Computed values

Formula; Space group; Case; Method; Result
rhombohedral YSrO2; R-3m, rhombohedral; -; r²SCAN; computed band gap 0.00 eV
monoclinic Tm2Sr3Si5; P21/m, monoclinic; -; r²SCAN; volume 24.4 Å³ per atom
monoclinic SrBS3; C2/c, monoclinic; NSP calculation; r²SCAN; formation energy -1.22 eV per atom
Ag2Zn3O4; P1; -; r²SCAN; volume 13.3 Å³ per atom
monoclinic Cs4Mn3AsF15; P21/m, monoclinic; -; r2SCAN+U; "shear modulus 13 GPa; Young's modulus 34 GPa"
CoPd5Ge3; Amm2; double counting: fixed, bands: pbesol, kelvin: 600; PBEsol+DMFT at 600 K with a fixed double counting, paramagnetic; "paramagnet's gap by DMFT 0.0 eV; mass enhancement by DMFT 1.55; electronic heat capacity coefficient γ by DMFT, per formula unit 18.3 mJ/(mol K²); paramagnet's largest lasting local moment along one axis by DMFT 0.58 μB; largest instantaneous local moment along one axis by DMFT 1.48 μB"
monoclinic NiCu2O4; C2/c, monoclinic; -; DFT (HSE06); band gap of the HSE06 run from which G0W0 starts 1.52 eV
tetragonal RuY2O5; I4/m, tetragonal; -; r²SCAN; volume 13.0 Å³ per atom
cubic manganese gallium nitride (Mn3GaN); Pm-3m, cubic; -; r²SCAN; "magnetisation with spins free to turn 0.00 T; lead of the lowest order, collinear or not, over parallel spins 181 meV per magnetic atom"
monoclinic TaHfCuTe5; P21/c, monoclinic; -; r2SCAN+rVV10; formation energy -0.54 eV per atom
rhombohedral Mo6TiS8; R-3, rhombohedral; -; r²SCAN; formation energy -0.85 eV per atom
triclinic Mn3BiO6; P-1, triclinic; -; r²SCAN; "largest atomic moment 3.69 μB; magnetisation 0.00 T; lead of parallel spins over the best other order -60 meV per magnetic atom"
K2Ba3Fe8Co2As10; C2/m; double counting: fixed, bands: r2scan, kelvin: 600; r2SCAN+DMFT at 600 K with a fixed double counting; magnetic ions' share of the states at the poorer edge of the gap by DMFT, taken as 0 if there is no gap or a wide band sets it 0.00 %
tetragonal Au3Os5Ta24; P4/mmm, tetragonal; -; r²SCAN; formation energy -0.14 eV per atom
monoclinic Ag3F8; P21/c, monoclinic; -; HSE; computed least direct gap 2.43 eV
orthorhombic Mn2LaSiC(112); Cmcm, orthorhombic; -; r²SCAN; surface energy 1.23 J/m²